In the lab, the (110) surface of ZnTe (F-43m) shows a surface energy of 0.56 J/m² ((110) face, fracture energy, fracture experiments). rSCAN predicts that a (110)-oriented surface of zinc blende ZnTe (10.9 Å thin film) (remark: doubtful: it includes the strain energy of another functional's geometry) has a surface energy σ of 0.32 J m⁻².
PBEsol gives a neutral Hf-on-Zr antisite (site 2 of 2) in Zr3HfO8 (Amm2) (24-atom cell) a mean radial displacement of the defect's first coordination shell (positive outward) of -0.008 angstrom and a maximum displacement of a host atom from its unrelaxed position of 0.009 angstrom.
HSE06@PBE predicts that a (11-20)-oriented surface of Ge1 S1 Sn1 Te1 (R3m) (4.1 Å thin film) has an ionization potential (IP) of 5.17 eV.
TPSS gives Li3PSe4 (I-42m) a hole conductivity effective mass (directional harmonic mean) of 1.049 m_e.
PBE predicts that a neutral C vacancy defect (site 1 of 3) in B1 C5 Li1 (Amm2) (28 atoms per supercell) has a mean radial displacement of the defect's first coordination shell (positive outward) of 0.083 angstrom and a maximum displacement of a host atom from its unrelaxed position of 0.169 angstrom.
HSE06@PBE predicts that the (110) surface of chalcopyrite MgSiAs2 (I-42d) (10.5 Å film) has an E_vac − E_CBM of 4.02 eV.
PBE gives HfTiNi2Sn2 (Pmn21) a unit cell dimension a of 4.272 angstrom, a unit-cell parameter b of 8.533 angstrom and a c lattice constant of 6.049 angstrom.
MACE-MPA-0 (machine-learned potential) gives a P-for-Sn substitution (next to 4 Sn) in ordered Si0.5Sn0.5 (P3m1) (substituted fraction x = 1/12) a substitutional energy of -0.21 eV.
PBE gives a (100)-oriented surface of Ir1 Pt1 Si2 (Pmn2_1) (7.1 Å thin film) (remark: doubtful: it includes the strain energy of another functional's geometry) a surface energy σ of 1.93 J m⁻².
Experimentally, TiO2 (P42/mnm) has a = 4.596, c = 2.96 Å (rutile, powder, 295 K, Guinier X-ray diffraction) and a density of 4.3 g/cm³ (rutile). PBEsol predicts that rutile (TiO2) has a unit cell dimension a of 4.591 angstrom, a c lattice constant of 2.939 angstrom, a mass density of 4.281 g/cc, an average nearest-neighbor distance of 1.942 angstrom and a minimum distance between any two atoms of 1.942 angstrom.
PET-MAD-S 1.6 (machine-learned potential) gives In6Ga4P6SbAs3 (Pm) a V/N of 25.2 Å3/atom.
LDA predicts that a Se-for-Cl substitution in a sheet of Cl1 O1 V1 (25% Se-doped) has a N(E) within ~0.4 eV of EF of 0.712 states/eV per atom, a spin polarization near EF of 84.02 %, a net μ_spin per cell of 6.979 μB and a highest spin moment of any atom of 1.792 μB.